DFT-r2SCAN gives cubic Zr4AlSe8 (space group No. 216) an average Bader volume of Al of 6.9 Å^3, an average Bader volume of Zr of 14.2 Å^3 and an average Bader volume of Se of 31.9 Å^3.
DFT-r2SCAN gives cubic Ge3As4 (space group No. 215) a germanium 4s occupation number per atom of 1.4, a centroid of the occupied Ge 4s PDOS (E_VBM = 0) of -9.03 eV, a germanium 4p occupation number per atom of 2.5, an arsenic 4s occupation number per atom of 1.7, a centroid of the occupied As 4s PDOS (E_VBM = 0) of -10.45 eV and an arsenic 4p occupation number per atom of 3.4.
r2SCAN+rVV10 gives tetragonal Ca2Fr3I2Br5 (space group No. 139) an electric field gradient (EFG) Vzz at calcium nuclei of 0.041 ×10²¹ V/m², an electric field gradient asymmetry η at the calcium nucleus of 0.00, a size of the Ca NMR quadrupolar coupling CQ of 0.041 MHz, a highest ν_NQR(Ca) of 0.009 MHz, an electric field gradient (EFG) Vzz at iodine nuclei of 6.82 ×10²¹ V/m² and an electric field gradient asymmetry η at the iodine nucleus of 0.00.
r2SCAN+rVV10 predicts that Y8SnAs3Te4 (space group R-3m) has an absorption cross section per unit volume of a small sphere in water from 400 to 700 nm of 12 μm²/μm³ and an absorption cross section per unit volume of a small sphere in water from 700 to 1350 nm of 12 μm²/μm³.
r2SCAN+rVV10 predicts that orthorhombic GaCu3Te4 (space group No. 31) has a centroid of the occupied Te 5s PDOS (EF = 0) of -11.38 eV, a tellurium 5p occupation number per atom of 4.5 and a centroid of the occupied Te 5p PDOS (EF = 0) of -2.88 eV.
DFT-r2SCAN gives orthorhombic Al5IrNiSr (space group No. 44) a C11 of 145 GPa, a C12 of 53.0 GPa, a C13 of 34.1 GPa, a C22 of 181 GPa, a C23 of 58.8 GPa and a C33 of 121 GPa.
DFT-r2SCAN predicts that tetragonal AlNi9Sc2 (space group No. 123) has an average Bader volume of Sc of 9.2 Å^3, an average Bader volume of Ni of 13.3 Å^3 and an average Bader volume of Al of 5.2 Å^3.
r2SCAN shifted to the HSE06 gap predicts that cubic U3CaK4O12 (space group No. 229) has a photon energy at which the direct absorption coefficient reaches 10 μm⁻¹ of 4.39 eV, an α_dir(589 nm) of 0.00 per μm and an ideal PCE at 0.5 μm absorber thickness (direct transitions only) of 0.0 %.
r2SCAN+U gives Bi2FeTiO6 (space group P1) a C24 of 23.5 GPa, a C25 of -15.9 GPa, a C26 of -10.0 GPa, a C34 of 9.2 GPa, a C35 of -13.1 GPa and a C36 of -0.5 GPa.
r2SCAN+rVV10 predicts that rhombohedral Pb7TeBr12 (space group No. 148) has a computed band gap Eg of 2.7 eV.
DFT-r2SCAN gives orthorhombic AlZn3Zr2 (space group No. 25) an absorptive part of the interband relative permittivity at 0.5 eV of 34, an absorptive part of the interband relative permittivity at 0.75 eV of 28, an absorptive part of the interband relative permittivity at 1 eV of 24, an absorptive part of the interband relative permittivity at 1.25 eV of 23, an absorptive part of the interband relative permittivity at 1.5 eV of 20 and an absorptive part of the interband relative permittivity at 2 eV of 17.
DFT-r2SCAN gives Ba2CoAuN (space group P4/mmm) a slope of ln(magnetic moment) vs. ln(volume) of 1.08 and a bulk modulus under hydrostatic loading of 58.6 GPa.